Calculated properties

SrCu2GeSe4 [P3121]
functional: r²SCAN
density: 5.19 g cm⁻³
energy above the convex hull of competing phases: 20 meV per atom
cohesive energy (E_coh): 3.75 eV atom⁻¹
measured: SrCu2GeSe4 (orthorhombic, Ama2): density 5.279 g/cm³ (single crystal, from X-ray cell)

cubic Ru₂ZrSi [Fm3̄m, cubic]
functional: r²SCAN
density: 9.06 g cm⁻³
energy above the convex hull of competing phases: -1 meV per atom
cohesive energy (E_coh): 6.53 eV atom⁻¹

hexagonal WRe₃C₂ [P6̄m2, hexagonal]
functional: r²SCAN
density: 18.12 g cm⁻³
energy above the convex hull of competing phases: 14 meV per atom
cohesive energy (E_coh): 7.72 eV atom⁻¹
density of states at the Fermi level: 0.23 per eV per atom

triclinic Sc₂ZrMoN₄ [P1̄, triclinic]
functional: r²SCAN
density: 6.20 g cm⁻³
cohesive energy (E_coh): 6.53 eV atom⁻¹
density of states at the Fermi level: 0.148 per eV per atom